DFT results

r²SCAN+rVV10 run on SiTe [Cmc21], +0.75% uniaxial strain along [001] (remark: doubtful) finished: hole mass (harmonic mean over directions) = 0.395 m_e
vdW-DF2 run on SiI3 [R-3] finished: hole mass (harmonic mean over directions) = 1.745 m_e, shear modulus (Hill average) = 5.77 GPa, Young's modulus (Hill average) = 14.74 GPa, elastic constant C11 = 22.07 GPa, elastic constant C12 = 7.55 GPa
r2SCAN meta-GGA run on Ca4Bi2O [I4/mmm], strained +2.4% in shear between [001] and [100] finished: hole mass (harmonic mean over directions) = 0.228 m_e, energy relative to the unstrained cell = 1.362 meV/atom, shear stress = 0.678 GPa
r²SCAN+SOC run on KHgTlCl6 [P312] (remark: doubtful) finished: hole mass (harmonic mean over directions) = 3.439 m_e
vdW-DF run on SnH8 [I-4m2], 1 GPa (remark: doubtful) finished: hole mass (harmonic mean over directions) = 2.422 m_e
DFT (PBEsol) run on Rb4MoS4 [P-43m] (remark: doubtful: the gap is so narrow that the bands may be inverted) finished: hole mass (harmonic mean over directions) = 1.974 m_e
GLLB-SC run on TlMgSbBr6 [P312] finished: hole mass (harmonic mean over directions) = 2.075 m_e
vdW-DF3-opt2 run on C6H14N2Te10 [P-1] finished: hole mass (harmonic mean over directions) = 1.221 m_e